Computed values

With r²SCAN+U, we obtain for KCr3F9 in Amm2 a ΔHf of -2.98 eV/atom.
With r2SCAN meta-GGA, we obtain for Ba2Mg3H10 in C2/m a ΔHf of -0.47 eV/atom.
Calculations on Hf2ZrPd4Sb4 in I-42m with r2SCAN meta-GGA yield a ΔHf of -0.78 eV/atom.
With r2SCAN meta-GGA, we obtain for Sr2Au17 in R-3m a ΔHf of -0.30 eV/atom.
With r2SCAN meta-GGA, we obtain for Mg2PtIrO8 in Cmmm a ΔHf of -1.33 eV/atom.
With r2SCAN meta-GGA, we obtain for Ba4PtGa4 in P42/nmc a ΔHf of -0.56 eV/atom.
Calculations on C16H10N4O4 in P-1 with r²SCAN+rVV10 yield a ΔHf of -0.12 eV/atom.
With r2SCAN meta-GGA, we obtain for Ca2LaGe4 in Immm a ΔHf of -0.73 eV/atom.